Computed values

Q: What does transition-state theory on rev-vdW-DF2//r2SCAN+rVV10 (no better than guessing on published processes) give for the initial uptake of tetrakis(dimethylamido)hafnium after the inhibitor 3-hexyne (100 Pa; a full layer wherever it stays) on bare W(110) versus amorphous Ta2O5 with 4.7 OH per nm² (precursor at 10 Pa) (remark: this method missed its lab check on sticking probabilities; first steps on ideal surfaces, not a film's selectivity; one patch of a glass that a learned potential made; the slab has a lower form; this approach missed its lab check on selectivity; uptake on Ta2O5 may be too high; uptake on W(110) is rough)?
A: The log10(R_W(110)/R_Ta$_{2}$O$_{5}$) for uptake at 150 °C is -23.7, the log10(R_W(110)/R_Ta$_{2}$O$_{5}$) for uptake at 250 °C is -21.2 and the log10(R_W(110)/R_Ta$_{2}$O$_{5}$) for uptake at 350 °C is -19.5.